With DFT (r2SCAN), we obtain for Re substituting for Al (Re$_{\mathrm{Al}}$) in monoclinic ordered Ga$_{0.125}$Al$_{0.875}$N (space group Cm) (alloy with ordered site occupancy, 4b crystallographic site with 4 adjacent nitrogen atoms, 1.89 Å away on average) a nearest-neighbour distance d$_{NN}$ of Re (neighbour: N), charge +4 of 1.82 angstrom, an off-center displacement of Re (charge state +4) of 0.04 angstrom, a nearest-neighbour distance d$_{NN}$ of Re (neighbour: N), charge +3 of 1.87 angstrom, an off-center displacement of Re (charge state +3) of 0.06 angstrom, a nearest-neighbour distance d$_{NN}$ of Re (neighbour: N), charge +2 of 1.92 angstrom and an off-center displacement of Re (charge state +2) of 0.08 angstrom.

Calculations on Re on In's site in InAl7N8 (space group Cm) (an ordered alloy) with DFT (r2SCAN) (remark: this charge state isn't settled) yield a nearest-neighbour distance d$_{NN}$ of Re (neighbour: N), charge -1 of 2.07 angstrom and an off-center displacement of Re (charge state -1) of 0.19 angstrom.

Calculations on Re substituting for B (Re$_{\mathrm{B}}$) in monoclinic Al$_{7}$BN$_{8}$ (space group Cm) (atomically ordered alloy) with DFT (r2SCAN) yield a nearest-neighbour distance d$_{NN}$ of Re (neighbour: N), charge +4 of 1.83 angstrom, an off-center displacement of Re (charge state +4) of 0.13 angstrom, a nearest-neighbour distance d$_{NN}$ of Re (neighbour: N), charge +3 of 1.86 angstrom, an off-center displacement of Re (charge state +3) of 0.18 angstrom, a nearest-neighbour distance d$_{NN}$ of Re (neighbour: N), charge +2 of 1.92 angstrom and an off-center displacement of Re (charge state +2) of 0.23 angstrom.